DFT results

PET-OMat-S (machine-learned potential) run on W5MoNi2 [P-4m2] finished: formation energy from the elements = 0.12 eV atom⁻¹
rev-vdW-DF2 run on TaB2 [P-3m1], Re substituting for Ta, 1 in 18 finished: near-Fermi-level density of states (DOS, window half-width ≈ 0.4 eV) = 0.346 states/eV per atom
r2SCAN+SOC run on YPt2Cu(100) [I4/mmm], 6.1 Å film (remark: doubtful) finished: near-Fermi-level density of states (DOS, window half-width ≈ 0.2 eV) = 0.481 states/eV per atom
r2SCAN run on Ti2W2C3 [R3m] finished: near-Fermi-level density of states (DOS, window half-width ≈ 0.4 eV) = 0.408 states/eV per atom
HSE12s+SOC run on CrB-type YGe(110), 7.9 Å film finished: theoretical bandgap energy = 0.00 eV [experimental value: bulk YGe (Cmcm): band gap = 0 eV (metallic, no gap)]
HISS run on BeAg2SiS4 [I-4], Sb substituting for Si, 1 in 5 (remark: doubtful) finished: theoretical largest eigenvalue gap in the neighborhood of the Fermi level = 1.301 eV
HSE06 run on ordered MgS0.5Te0.5(11-20) [R3m], 6.4 Å film finished: nearest-neighbor distance averaged over all atoms = 2.480 Å, slab thickness d between the centres of the outermost atoms = 4.920 Å, shortest interatomic distance = 2.359 Å
r2SCAN+rVV10 run on MnPSe4 [C2/m], ultrathin sheet, 2 layers finished: near-Fermi-level density of states (DOS, window half-width ≈ 0.2 eV) = 0.280 states/eV per atom, spin polarization P close to the Fermi level = -5.47 %, highest spin magnetic moment among all atomic sites = 3.102 Bohr magnetons
HSE12s run on Bi2O2Te [I4/mmm] finished: near-Fermi-level density of states (DOS, window half-width ≈ 0.4 eV) = 0.029 states/eV per atom
SCAN+rVV10 run on Hf3Mn2Ir [P4/mmm], Mo substituting for Hf (MoHf) (next to 6 Hf and 8 Mn), 8.33% Mo finished: near-Fermi-level density of states (DOS, window half-width ≈ 0.4 eV) = 0.528 states/eV per atom, cell spin magnetic moment = 0.000 Bohr magnetons, highest spin magnetic moment among all atomic sites = 0.000 Bohr magnetons
HSE06 run on Ti3Cu [Pm-3n], neutral Cu vacancy (VCu), 32-atom cell finished: near-Fermi-level density of states (DOS, window half-width ≈ 0.4 eV) = 0.730 states/eV per atom
OFR2 run on Fe5W3B8 [C2] (remark: doubtful: it includes the strain energy of another functional's geometry) finished: formation energy from the elements = -0.28 eV atom⁻¹